Simulation summary

## W(110)/a-SiO2/W(110) (+1.8 O/nm²), model's 2 W atoms bonded to eight W and two O in the electrode in a stack
PBEsol on r²SCAN geometries results
remark: atoms' shifts narrowly missed their lab check; one small model of the interface; the stack has a lower, rebuilt form
mean ΔE_B(W 4f) (initial state, relative to the electrode-interior mean): 0.50 eV
min. initial-state W 4f BE shift vs. the mean BE inside the electrode: 0.36 eV
maximum initial-state contribution to the W 4f binding-energy shift, measured from the mean line inside the electrode: 0.64 eV

## W(001)/o-Hf0.5Zr0.5O2/W(001) heterostructure with excess O at an areal density of 6.0 nm⁻², model's 3 W atoms bonded to seven W and three O in the electrode in a stack
PBEsol on r²SCAN geometries results
remark: atoms' shifts narrowly missed their lab check; one small model of the interface; the stack has a lower, rebuilt form
mean ΔE_B(W 4f) (initial state, relative to the electrode-interior mean): 0.85 eV
min. initial-state W 4f BE shift vs. the mean BE inside the electrode: 0.70 eV
maximum initial-state contribution to the W 4f binding-energy shift, measured from the mean line inside the electrode: 1.04 eV

## W(110)/a-HfO2/W(110) (+6.2 O/nm²), model's 44 W atoms bonded to 14 W in the electrode in a stack
PBEsol on r²SCAN geometries results
remark: atoms' shifts narrowly missed their lab check; one small model of the interface; the stack has a lower, rebuilt form
mean ΔE_B(W 4f) (initial state, relative to the electrode-interior mean): 0.00 eV
min. initial-state W 4f BE shift vs. the mean BE inside the electrode: -0.09 eV
maximum initial-state contribution to the W 4f binding-energy shift, measured from the mean line inside the electrode: 0.08 eV